Calculations on Cd2Gd2NiPtGe4 [C222] with PBEsol yield a mean nearest-neighbour (NN) distance of nickel for a coordination number of 4 of 2.485 Å. With r²SCAN, we obtain for Ga<sub>4</sub>PAs<sub>2</sub>Sb [I-4, no. 82] (-2% strain applied along the [110] axis) an atomic volume of 23.2 Å^3/atom. Calculations on Ba<sub>3</sub>SrAg<sub>4</sub>S<sub>6</sub> [Cm, no. 8] (at the lattice parameters of Ba<sub>3</sub>SrAg<sub>4</sub>Se<sub>6</sub>) with HSE06 (remark: without LO-TO splitting) yield a highest optical phonon frequency at Γ of 234 cm⁻¹. Calculations on NaNO2 [Imm2] (at 10 GPa) with PBEsol yield a longest O bond length in the first coordination shell of 1.261 Å and a ΔV/V<sub>0</sub> of -20.24 %. Calculations on Mg<sub>3</sub>Hf<sub>2</sub>ZrIr<sub>3</sub>In<sub>3</sub> [Imm2, no. 44] with LDA (remark: doubtful: it includes the strain energy of another functional's geometry) yield a formation energy of -0.49 eV per atom. Calculations on sulfur trioxide [P2<sub>1</sub>/c, no. 14] (ε<sub>biax</sub> = +2% in the (010) plane) with HSE06+D3(BJ) yield a calculated E<sub>g</sub>^dir of 7.849 eV. With r²SCAN, we obtain for SrGeV<sub>2</sub>O<sub>8</sub> [C2/m, no. 12] a length of lattice vector a of 8.369 Å, a b-axis length of 5.515 Å, a c-axis lattice parameter of 7.156 Å, a D<sub>calc</sub> of 3.928 g cm⁻³, a mean nearest-neighbour (NN) spacing of 1.784 Å and an angle between the a and c axes of the conventional cell of 92.83 degrees. Calculations on GaB2As3 [P3m1] (on the lattice of GaB2P3) with LDA yield a density of states within about 0.2 eV of the Fermi energy of 0.101 states/eV per atom. With PBEsol, we obtain for BaPt<sub>4</sub>Cd [F-43m, no. 216] an atomic volume of 19.0 Å^3/atom. Calculations on MgHfIrAl [F-43m, no. 216] with BLYP yield a calculated E<sub>gap</sub> of 0.00 eV. With r²SCAN, we obtain for Nb<sub>4</sub>AuZnC<sub>2</sub> [P-6m2, no. 187] an atomic volume of 14.8 Å^3/atom. Calculations on CaPdGa<sub>2</sub>Si [Imm2, no. 44] with PBEsol (remark: without LO-TO splitting) yield a highest optical phonon frequency at Γ of 357 cm⁻¹.